DFT results

Calculations on a SrCaZn2Si2(11-20) slab (P-3m1) (8.4 Å thick layer) with HISS (remark: doubtful: it includes the strain energy of another functional's geometry) yield a surface formation energy of 1.09 J/m^2.
Calculations on a La3FeAl3Si2(10-10) slab (P-62m) (12.2 Å thick layer) with PBEsol yield a surface formation energy of 1.15 J/m^2.
With HSEsol, we obtain for the (010) surface of OsTe2 (Pnnm) (12.8 Å film) (remark: doubtful: it includes the strain energy of another functional's geometry) a surface formation energy of 1.39 J/m^2.
Calculations on a SrAuIn(010) slab (Pnma) (4.7 Å thick layer) with PBEsol yield a surface formation energy of 0.77 J/m^2.
Calculations on the (10-10) surface of Sc4Ru3Ga (R-3m) (6.5 Å film) with r2SCAN+SOC (remark: doubtful: it includes the strain energy of another functional's geometry) yield a surface formation energy of 2.04 J/m^2.
With PBEsol, we obtain for a Ga3AlBAs5(010) slab (Cm) (5.8 Å thick layer) a surface formation energy of 0.76 J/m^2.
With r2SCAN, we obtain for a Mo5Ag(100) slab (P2/m) (10.7 Å thick layer) a surface formation energy of 2.84 J/m^2.
Calculations on a Hf2Zr3N4(10-10) slab (P-3m1) (5.6 Å thick layer) with BEEF-vdW (remark: doubtful: it includes the strain energy of another functional's geometry) yield a surface formation energy of 2.46 J/m^2.
With vdW-DF3-opt1, we obtain for a Cu2SiSe4(101) slab (I-42m) (9.5 Å thick layer) (remark: doubtful: it includes the strain energy of another functional's geometry) a surface formation energy of 0.45 J/m^2.
With PBEsol, we obtain for a Pd2Au4In3(001) slab (C2/c) (7.6 Å thick layer) a surface formation energy of 0.95 J/m^2.
Calculations on an Y2Ni2Ga(100) slab (Immm) (4.1 Å thick layer) with HSE12s (remark: doubtful: it includes the strain energy of another functional's geometry) yield a surface formation energy of 1.35 J/m^2.
With optB88-vdW, we obtain for a ScRhPtIn(100) slab (I-4m2) (10.7 Å thick layer) (remark: doubtful: it includes the strain energy of another functional's geometry) a surface formation energy of 1.56 J/m^2.
Calculations on an IrAl2(001) slab (Cmcm) (17.8 Å thick layer) with PBEsol yield a surface formation energy of 1.93 J/m^2.
With LDA, we obtain for a SrAuP(11-20) slab (P-6m2) (4.3 Å thick layer) (remark: doubtful: it includes the strain energy of another functional's geometry) a surface formation energy of 1.17 J/m^2.
With SevenNet-0 (machine-learned potential), we obtain for the (100) surface of Ni2CuIn (I4/mmm) (3.8 Å film) a surface formation energy of 1.26 J/m^2.
Calculations on an alpha-LiN3(010) slab (9.9 Å thick layer) with PET-OMat-S (machine-learned potential) yield a surface formation energy of 0.14 J/m^2.